- alpha-Zn2V2O7, point defect Mo_V: r²SCAN, against HSE06's band edges donor level below the CBM 0.88 eV, trap depth of the deepest defect level, relative to the nearest band edge 0.88 eV
- (10-10)-oriented La7Pd3 surface [P63mc]: r2SCAN work function 2.60 eV
- La7TmNb24O72 [Cm], treated as non-magnetic: r2SCAN E_f -3.11 eV per atom
- Ti8GeSi7 [P-1], compare: mixture: RPBE against the same mixture relaxed again RPBE formation energy with respect to the mixture of competing phases 8 meV atom⁻¹
- CaHoGaO4 [Pnma]: r2SCAN (remark: 4f moments left out) net magnetic moment μ 0.00 μB per atom
- LaTaN3 [P21/c]: DD-r²SCANH with spin-orbit coupling computed bandgap energy 1.34 eV
- Bi2MgO5 [Pbca], (102) surface: r2SCAN surface energy per unit area 0.88 J m-2
- wolframite-type NiWO4, double counting: following, kelvin: 600: r²SCAN+DMFT at 600 K, paramagnetic charge gap of the paramagnetic DMFT solution 3.6 eV, largest PM-state long-lived site magnetic moment along one axis calculated with DMFT 1.85 μ_B, maximum DMFT instantaneous local moment √⟨m_z²⟩ 1.89 μ_B [experiment: NiWO4 (wolframite, P2/c): band gap = 2.97 eV]
- Dy6IrO12 [R-3]: r²SCAN+rVV10 (remark: 4f moments left out; the magnetic order is undecided) net magnetic moment μ 0.16 μB per atom
- (10-1)-oriented Th2NiRu surface [P21/m], treated as non-magnetic: r2SCAN surface energy per unit area 1.24 J m-2
- In7AlAs8 [F-43m], point defect Li_In: the study of a defect (r²SCAN+rVV10, against HSE06's band edges) defect formation energy for a midgap Fermi level, minimized over the allowed atomic chemical potentials 1.57 eV, defect formation energy at mid-gap on the lowest-energy site under the most favorable growth conditions 1.57 eV
- Y3Mg2Ru [Cmmm], (001) surface: r2SCAN surface energy per unit area 0.87 J m-2